[r²SCAN] Hf₈Ti₂₄CuC₂₀S₁₆ (space group No. 160), (0001) surface: ΔE_H* (r2SCAN) = -0.24 eV, OH adsorption energy (r2SCAN) = 0.82 eV, atomic hydrogen adsorption energy minus OH adsorption energy from the r²SCAN meta-GGA = -1.05 eV
[r²SCAN] Rh2In2Sn (space group P-3m1), (01-11) surface: ΔE_H* (r2SCAN) = -0.28 eV, ΔE_S* (r2SCAN) = -0.80 eV, E_ads(H) − E_ads(S) (r2SCAN) = 0.52 eV
[r²SCAN] ScAu2Al (space group Fm-3m), (110) surface, slab: large: ΔE_H* (r2SCAN) = -0.36 eV, CO adsorption energy (r2SCAN) = -1.41 eV, atomic hydrogen adsorption energy minus CO adsorption energy from the r²SCAN meta-GGA = 1.04 eV
[r²SCAN] Hf3Au2B4 (space group P-3m1), (0001) surface, slab: large: ΔE_H* (r2SCAN) = 0.13 eV
[r²SCAN] FeAlSi (space group I4mm), (110) surface: ΔE_H* (r2SCAN) = -0.15 eV, ΔE_N* (r2SCAN) = -0.22 eV, E_ads(H) − E_ads(N) (r2SCAN) = 0.07 eV
[r²SCAN] HfZrN (space group No. 156), (10-11) surface: ΔE_H* (r2SCAN) = -1.49 eV
[r²SCAN] LiMgRuIrSi₂ (space group No. 17), (010) surface, slab: large: ΔE_H* (r2SCAN) = -0.48 eV, CO adsorption energy (r2SCAN) = -0.77 eV, atomic hydrogen adsorption energy minus CO adsorption energy from the r²SCAN meta-GGA = 0.29 eV
[r²SCAN] Pd₂AuTl (space group No. 123), (111) surface, slab: large: ΔE_H* (r2SCAN) = -0.50 eV, ΔE_S* (r2SCAN) = -0.75 eV, E_ads(H) − E_ads(S) (r2SCAN) = 0.25 eV